First-principles data

Within r2SCAN, W migration by the interstitial mechanism in Ni3Si (Pm-3m) (remark: not checked against measurements) is found to have a migration barrier (in all three dimensions) of 1.81 eV and a solution energy at the highest saddle (against bulk W) of 6.94 eV.
Within RPBE on r²SCAN geometries, Cr migration by the vacancy mechanism in NiSi2 (Fm-3m) (on Ni's site, paired with a vacancy of Ni) (remark: not checked against measurements; activation energies built on it missed their lab check) is found to have a migration barrier (in all three dimensions) of 3.00 eV and a top of the highest hop in which the guest moves (above the lowest guest-vacancy pair) of 3.00 eV.
Within PBEsol on r²SCAN geometries, vacancy-mediated Ga diffusion in tantalum disilicide (P6222, No. 180) (replacing silicon, with a silicon-site vacancy as its partner) (remark: not checked against measurements; activation energies built on it missed their lab check) is found to have a migration barrier (within the (001) plane) of 0.75 eV, a upper bound on the migration barrier (in all three dimensions) of 0.91 eV and a top of the highest hop in which the guest moves (above the lowest guest-vacancy pair) of 0.58 eV.
Fe migration by the vacancy mechanism in Zr (P63/mmc) (on Zr's site, paired with a vacancy of Zr) was studied in r2SCAN (remark: not checked against measurements), where its migration barrier (within the (001) plane) equals 0.88 eV, its upper bound on the migration barrier (in all three dimensions) equals 0.90 eV, its top of the highest hop in which the guest moves (above the lowest guest-vacancy pair) equals 0.88 eV and its solute-vacancy binding energy (positive if they attract) equals 0.05 eV.
Within RPBE on r²SCAN geometries, vacancy-mediated Co diffusion in molybdenum disilicide (I4/mmm, No. 139) (replacing silicon, with a silicon-site vacancy as its partner) (remark: not checked against measurements; an upper bound; activation energies built on it missed their lab check) is found to have a migration barrier (within the (001) plane) of 0.52 eV and a upper bound on the migration barrier (in all three dimensions) of 2.02 eV.
Mg migration by the vacancy mechanism in Ni2Al3 (P-3m1) (starting from Mg on Ni's site and a vacancy of Ni, whose lowest pair has Mg moved to Al's site) was studied in PBEsol on r²SCAN geometries (remark: not checked against measurements; an upper bound; activation energies built on it missed their lab check), where its migration barrier (within the (001) plane) equals 2.36 eV, its upper bound on the migration barrier (in all three dimensions) equals 3.12 eV and its top of the highest hop in which the guest moves (above the lowest guest-vacancy pair) equals 1.52 eV.
Within RPBE on r²SCAN geometries, vacancy-mediated Rh diffusion in platinum dialuminide (Fm-3m, No. 225) (replacing aluminum, with an aluminum-site vacancy as its partner) (remark: not checked against measurements; activation energies built on it missed their lab check) is found to have a migration barrier (in all three dimensions) of 1.98 eV and a top of the highest hop in which the guest moves (above the lowest guest-vacancy pair) of 1.98 eV.
Vacancy-mediated Os diffusion in tungsten disilicide (I4/mmm, No. 139) (replacing tungsten, with a tungsten-site vacancy as its partner) was studied in r2SCAN (remark: not checked against measurements; an upper bound; activation energies built on it missed their lab check), where its migration barrier (within the (001) plane) equals 7.01 eV, its upper bound on the migration barrier (in all three dimensions) equals 9.01 eV and its top of the highest hop in which the guest moves (above the lowest guest-vacancy pair) equals 5.64 eV.